formula, space group, case, functional, remark, result
Ru, "P6_3/mmc, #194", "freestanding (0001) thin film (t = 0.64 nm), slab of 3 atomic layers, ordered H adlayer (7.9 atoms/nm²) on the top surface, 300 K, transport along [11-20]", RPBE on rescaled r2SCAN geometries, not checked against measurements, ballistic conductance per width 11.6 G₀/nm; ballistic conductance per cross-sectional area 1.39 ×10¹⁵ S/m²; ratio to the bulk's ballistic conductance per area 0.966; ratio to the bulk's conductivity (at the same constant relaxation time) 0.738; ratio to the clean film's ballistic conductance (along the same crystal direction) 0.862
tetragonal SnO2 (P42/mnm) doped with 8.6×10²⁰ cm⁻³ Ta (3.12% of the Sn sites), -, "periodic neutral impurities, r2SCAN lattice of the undoped host, spin-orbit coupling neglected", DFT (r2SCAN), not checked against measurements, Fermi level above the conduction band edge (undoped host with as many electrons in jellium) 1.117 eV
[Cu(S2O3)(H2O)3](aq), -, "square pyramidal, doublet, ligand bound by 1 S and 1 sulfuryl O; ligand, in any protonation state: thiosulfate", ωB97M-V/SMD//B3LYP-D4 with no outer waters, -, Wiberg bond order from Cu to the ligand's sulfuryl O 0.23; Wiberg bond order from Cu to the ligand's S 0.43; lowest Wiberg bond order from Cu to water 0.07; highest Wiberg bond order from Cu to water 0.16
"P42/nmc-phase ZrO2 whose cation sites are 3.12% Ca and whose O sites are 1.56% vacant, the vacancies compensating the dopant", -, "lattice-matched to the polar phase's (001) plane under 0% biaxial strain, own minimum-energy orientation, cation disorder from a single Zr31CaO63 SQS", DFT-LDA, the same calculation in r2SCAN+rVV10 missed its lab check, energy relative to the polar Pca21 film 9.7 meV per formula unit
an isolated pair of neutral K atoms, -, "lowest electronic state found, head-on collision, by centre-of-mass energy", scalar-relativistic MP2, not checked against measurements, distance of closest approach (at 1 eV) 2.437 Å; distance of closest approach (at 3 eV) 2.085 Å; distance of closest approach (at 10 eV) 1.714 Å; distance of closest approach (at 30 eV) 1.371 Å; distance of closest approach (at 100 eV) 0.992 Å; distance of closest approach (at 300 eV) 0.728 Å
amorphous SiOₓ with x = 1.5 (modelled as Si44O66), -, "reaction Si-Si + NH3 → Si-NH2 + H-Si of one molecule with one Si-Si bond, mean over 3 typical bonds", r2SCAN on r2SCAN+rVV10 geometries, "barely checked against measurements; the glass is a bond-switching model; probably about 0.2 eV too low, to judge by coupled cluster on molecules; many such bonds gave no path", transition-state energy (relative to the free gas and the empty glass) 2.80 eV
α-cristobalite SiO2(101) surface with a single-silanol density of 4.9 nm⁻², -, "reaction O-Si(nPr)(OMe)2* + H → O-Si(nPr)(OMe)* + MeOH (ligand's removal by a hydrogen atom; following O-H* + Si(nPr)(OMe)3 → O-Si(nPr)(OMe)2* + MeOH; the grafted Si is bonded to one O of the surface), lateral cell area of 1.63 nm²", ωB97M-V//r2SCAN+rVV10 with a CCSD(T) cluster correction, not checked against measurements, "adsorption energy before reaction (negative if bound) 0.01 eV; reaction energy (from the separated reactants to the separated products) 1.02 eV; reaction energy (from the separated reactants to the adsorbed products, before desorption) 0.66 eV; desorption energy of the gaseous product 0.35 eV"
DEA reaction of an isolated W(C6H6) molecule yielding W⁻ and neutral C6H6, -, -, ωB97M-V//ωB97X-D3(BJ), not checked against measurements; a ground state's spin is unsure, thermochemical threshold energy at 0 K 0.89 eV
"Hf(NMe2)4 adsorbed on W(110), with half a layer of O in threefold hollows (2×1)", -, "undissociated, 0.88 molecules/nm²", vdW-DF2, "not checked against measurements; partly dissociated, with a bond stretched by over 18%; at best metastable, as a reacted form is lower in r2SCAN+rVV10", adsorption energy (negative if bound) -1.76 eV
Cp adsorbed on Al/Ni-terminated NiAl(110) precovered with 2.1 I per nm², -, lateral cell area: 0.94 nm², r2SCAN+rVV10//rev-vdW-DF2, the same calculation in rev-vdW-DF2 missed its lab check on clean surfaces, formation energy (against CH4(g) and H2(g)) 5.76 eV; change in adsorption energy from the clean surface (positive if weaker) -0.14 eV
diffusion of the Ru self-interstitial along the Σ9 (221)[1-10] symmetric tilt grain boundary in CsCl-type RuAl, -, -, DFT (PBEsol), not checked against measurements; may depend on the cell's width, "migration barrier (along [11-4]) 2.99 eV; migration barrier in the easiest direction minus the bulk's 0.32 eV; migration barrier in the easiest direction minus the bulk's, plus the segregation energy -4.03 eV"
gaseous MoSF2⁺, -, "doublet, cation of: difluorosulfidomolybdenum", ωB97X-D3(BJ), -, harmonic wavenumber (mode 1 of 6 in ascending order) 121 cm-1; harmonic wavenumber (mode 2 of 6 in ascending order) 209 cm-1; harmonic wavenumber (mode 3 of 6 in ascending order) 218 cm-1; harmonic wavenumber (mode 4 of 6 in ascending order) 658 cm-1; harmonic wavenumber (mode 5 of 6 in ascending order) 759 cm-1; harmonic wavenumber (mode 6 of 6 in ascending order) 808 cm-1
F on O's site in amorphous InGaZnO4 of low density (4.75 g/cm³), -, "at an O site originally bonded to Ga at 1.83 Å, Zn at 2.00 Å, In at 2.06 Å", DFT (r2SCAN), a learned potential made the glass; not checked against measurements; one site in one model, "reaction energy of filling the O vacancy (negative if favourable) (from ½F2, charge 0 when empty and +1 when filled, Fermi level at the conduction band minimum) -4.36 eV; reaction energy of filling the O vacancy (negative if favourable) (from ½F2, charge +2 when empty and +1 when filled, Fermi level at the conduction band minimum) -4.84 eV"
polar orthorhombic (Pca21) Hf0.5Zr0.5O2 with Gd on 6.25% of the cation sites and Ta on 6.25% of the cation sites, -, "stress-free, one quasi-random Hf14Zr14Gd2Ta2O64 cell, single domain, axis 1 the long one and 3 along the polarization as counted from fluorite", r2SCAN+rVV10, not checked against measurements, "piezoelectric constant d33 -2.7 pm/V; piezoelectric constant d31 -2.8 pm/V; piezoelectric constant d32 -2.3 pm/V; piezoelectric constant d15 -2.7 pm/V; piezoelectric constant d24 8.1 pm/V; piezoelectric constant d33,f of a clamped film (along c) -4.34 pm/V"
clean (001) surface of C54-TiSi2, -, "reaction Ru(acac)2(CO)2 → Ru(acac)(CO)2* + acac* (with further changes of bonds; Ru(acac)2(CO)2 = bis(acetylacetonato)dicarbonylruthenium), slab cell with a surface area of 1.57 nm²", r2SCAN+rVV10, not checked against measurements; other bonds change too; the slab has a lower form, reaction energy (from the separated reactants to the adsorbed products) -4.38 eV
gas-phase reaction HfCl3(OAc) → HfCl3 + OAc, -, -, a collision-limit estimate on ωB97M(2)//PBE0-D3(BJ), not checked against measurements, log10 of an upper bound on the high-pressure rate constant in s⁻¹ (200 °C) -41.4; log10 of an upper bound on the high-pressure rate constant in s⁻¹ (300 °C) -30.8; log10 of an upper bound on the high-pressure rate constant in s⁻¹ (400 °C) -23.4
gas-phase dissociative ionization e⁻ + PGMEA → CH3OCH2CH(CH3)OCO + CH3⁺ + 2 e⁻, -, parent molecule: 1-methoxy-2-propyl acetate, r2SCAN-D4//ωB97X-D3(BJ), -, thermochemical threshold energy at 0 K 13.84 eV
amorphous oxide with a metal composition of In:Ga:Zn = 1:3:6, -, "O atom (bonded to 1 Ga and 2 Zn; 2.62 Å from the defect) at an O vacancy holding one H (charge -1; as H on metal; the missing O was bonded to 1 Ga and 3 Zn; nearest metals Zn at 1.4 Å, Zn at 1.4 Å, Zn at 1.6 Å, Zn at 3.4 Å and Zn at 3.4 Å)", LAK on r2SCAN geometries, "such values missed their lab check; a learned potential made the glass; metals trap two of the electrons, and in HSE06 such forms are almost never as stable as charge +1", quadrupole coupling C_Q of ¹⁷O 4.48 MHz
hydroxylated monoclinic ZrO2(-111) with 4.5 bridging OH nm⁻², -, "reaction Ru(tmm)(CO)3 → Ru(tmm)(CO)2* + CO (Ru(tmm)(CO)3 = tricarbonyl(trimethylenemethane)ruthenium) at a full inhibitor layer of acetic acid (bound by AcOH + OH* → C2H3O2* + H2O; 4.5 per nm²), A = 1.33 nm², P = 10 Pa", transition-state theory on HSE06-D3(BJ)//r2SCAN+rVV10, "not checked against measurements; from a constrained structure, not a true saddle; the final products' energy is unknown; with estimated vibrations", "log10 of the net rate per site in s⁻¹, ignoring competing reactions (150 °C) -35.8; log10 of the net rate per site in s⁻¹, ignoring competing reactions (250 °C) -29.1; log10 of the net rate per site in s⁻¹, ignoring competing reactions (350 °C) -24.5"
pristine Co(0001), -, "ordered monolayer of the phosphonic acid C12H27O3P (R-PO(OH)2 → RPO3* + H2, R = dodecyl), coverage 4.76 molecules nm⁻², 1 per surface cell", BEEF-vdW on rev-vdW-DF2 geometries, not checked against measurements; uncertain by about 0.2 μB, change in the ferromagnetic slab's spin moment on coating 0.7 μB per molecule
polar orthorhombic Hf0.5Zr0.5O2 (space group 29) with cation-site Ga at 6.25% and compensating O vacancies on 1.56% of the O sublattice, -, "(001) film with εxx = εyy = +1% in the film plane, one Hf15Zr15Ga2O63 SQS supercell, homogeneous reversal, former spacer layers carrying the polarization afterwards and former polar layers acting as spacers", DFT (PBEsol), the same calculation in r2SCAN+rVV10 missed its lab check; real films switch at far lower fields, intrinsic coercive field from the path's steepest slope (forward) 27.2 MV/cm; intrinsic coercive field from the path's steepest slope (backward) 18.9 MV/cm
"indium gallium oxide (amorphous, 2 In per 1 Ga)", -, "Ga atom (bonded to 4 O at 1.83 to 1.90 Å), quenched sample no. 1, free of defects", LAK on r2SCAN geometries, such values missed their lab check; a learned potential made the glass, quadrupole coupling C_Q of ⁷¹Ga -15.8 MHz
O vacancy near the interface in HfO2/SiO2/Si(110), -, "in a-HfO2, 0.9 Å from interface 2, the first SiO2–HfO2 interface, 3-fold Hf-coordinated site", hybrid DFT (HSE06), one site in one model, "net spin moment (charge state +1) 1 μB; shortest distance across the vacancy, Hf-Hf (charge state +1) 3.43 Å; largest Hirshfeld spin of one atom, on Hf (charge state +1) 0.34 μB"
"gallium zinc oxide (amorphous, 1 Ga per 2 Zn)", -, "O atom (bonded to 1 Ga and 3 Zn at 1.84 to 2.14 Å), quenched sample no. 2, free of defects", LAK on r2SCAN geometries, "such values missed their lab check; a learned potential made the glass; the sign means little, as η is near 1", quadrupole coupling C_Q of ¹⁷O -3.21 MHz
"indium zinc oxide (amorphous, 1 In per 2 Zn)", -, "Zn atom (neighbours O at 1.94, 2.00 and 2.03 Å; H at 1.61 Å; nearest metal Zn at 2.71 Å; 1.61 Å from the defect) at an O vacancy holding one H (charge +1; as H on metal; the missing O was bonded to 1 In and 3 Zn; nearest metals Zn at 1.6 Å, Zn at 2.3 Å, In at 2.3 Å, Zn at 2.9 Å and Zn at 3.6 Å)", LAK ΔSCF on r2SCAN geometries, "not checked against measurements; a learned potential made the glass; includes a lasting rearrangement of the glass; without the cell's charged background, about 0.2 eV higher per unit of positive charge", core-level Zn 2p binding-energy shift (relative to its element's mean in the defect-free film) 0.15 eV
CoCl2 bulk, R-3m, etch reaction CoCl2(s) + 2 NH3(g) → CoCl2(NH3)2(g), RPBE//r2SCAN+rVV10, only r2SCAN+rVV10 has a lab check's verdict; another spin state is close in energy, overall reaction energy per atom removed -0.84 eV
gaseous CoH2F, -, name: fluorodihydridocobalt, B2GP-PLYP-D3(BJ)//ωB97X-D3(BJ), "not checked against measurements; a structure keeps a stray imaginary mode; not a one-electron transition, so may not be a spectrum's first strong band", anion vertical detachment energy 3.28 eV
coherently strained Mo on Fe(100), -, 3 atomic layers, r2SCAN+rVV10, -, work function 4.42 eV; shortest distance from the first layer to substrate Fe 2.56 Å; Bader charge per atom of the first layer 0.11 e; magnitude of the top layer's Hirshfeld spin moment per atom 0.04 μB; top layer's d-band centre relative to the Fermi level -0.13 eV
CH3CCHCCH(ads) → CH2CCHCCH(ads) + H(ads) on CoAl(110) with mixed Al/Co termination, -, -, RPBE//rev-vdW-DF2, -, activation barrier from the adsorbed reactant 0.93 eV
0.5 ML O(3-fold hollow)/Mo(110)-(2×1), -, "C atom (in C5HF6O2; bonded to O and 2 C; one of 2 alike) of reacted hexafluoroacetylacetone (enol) (split into C5HF6O2 (on Mo) and H (on O)), coverage 0.89 × 10¹⁴ cm⁻²", PBEsol ΔSCF on r2SCAN+rVV10 geometries, "its lab check passed, but had no case like this; other products may be lower", "core-level C 1s binding energy (from the Fermi level, calibrated to one measured line) 284.89 eV"
fluorinated β-Ga2O3(010) with 11.6 F/nm², -, "reaction GaCl* + F* + HCl(g) → GaCl2* + HF(g) at a top Ga atom (originally bonded to 3 F and 2 O), A = 1.37 nm² per surface cell", rev-vdW-DF2//r2SCAN+rVV10, "not checked against measurements; a state may be metastable; the surface is metastable, as it has a lower form", reaction energy of the ligand's uptake -0.05 eV
amorphous Al2O3 film surface with an areal OH density of 7.2/nm², -, "MoO2Cl2 adsorbed on a full inhibitor layer of hexanethiol (bound by HexSH + OH* → C6H13S* + H2O; 4.5 per nm²), less one molecule per cell,, slab cell with a surface area of 1.11 nm²", transition-state theory on optB88-vdW//r2SCAN+rVV10, not checked against measurements; one patch of a glass that a learned potential made; the slab has a lower form; with estimated vibrations, log10 of the rate constant of molecular desorption in s⁻¹ (250 °C) 11.6; log10 of the rate constant of molecular desorption in s⁻¹ (400 °C) 12.7